Calculated properties

- Na2PtS2 (space group Immm), (100) surface, 10.6 Å film: LDA (remark: doubtful: it includes the strain energy of another functional's geometry) surface energy per unit area 1.34 J/m^2
- MgGa₅ (space group C2/m, monoclinic), (110) face, film thickness 14.7 Å: BEEF-vdW (remark: doubtful: it includes the strain energy of another functional's geometry) surface energy per unit area 0.53 J/m^2
- CaLa₂Ni₂ (space group Cmmm, orthorhombic), (110) face, film thickness 12.1 Å: PBEsol surface energy per unit area 0.93 J/m^2
- ordered GaP₀.₇₅Sb₀.₂₅ (space group Cm, monoclinic), (010) face, film thickness 4.0 Å: HSE06 surface energy per unit area 0.52 J/m^2
- Be₂Zr (space group P6/mmm, hexagonal), (10-11) face, film thickness 9.2 Å: r2SCAN+D3(BJ) (remark: doubtful: the cells may differ in a second way, such as a distortion that only some of them made, so their differences needn't come from the stated change) surface energy per unit area 2.14 J/m^2
- BaNiSn (space group P2₁3, cubic), (001) face, film thickness 3.4 Å: PET-OMat-S (machine-learned potential) surface energy per unit area 0.66 J/m^2
- PtPd (space group P-6m2), (11-20) surface, 9.5 Å film: HSE06 (remark: doubtful: it includes the strain energy of another functional's geometry) surface energy per unit area 1.74 J/m^2
- Mn₃Sn (space group P6₃/mmc, hexagonal), (10-10) face, film thickness 4.6 Å: PBEsol (remark: doubtful) surface energy per unit area 1.14 J/m^2
- Ca₃Ag₂Zn (space group Cmmm, orthorhombic), (100) face, film thickness 10.2 Å: PBEsol surface energy per unit area 0.66 J/m^2
- Sr₄Sb₂O (space group I4mm, tetragonal), (100) face, film thickness 4.9 Å: AM05 (remark: doubtful: it includes the strain energy of another functional's geometry) surface energy per unit area 0.63 J/m^2
- FrScSe₂ (space group P6₃/mmc, hexagonal), (11-20) face, film thickness 6.0 Å: r2SCAN surface energy per unit area 0.43 J/m^2
- CsBiSTe (space group R3m, rhombohedral), (11-20) face, film thickness 8.7 Å: LDA (remark: doubtful: it includes the strain energy of another functional's geometry) surface energy per unit area 0.36 J/m^2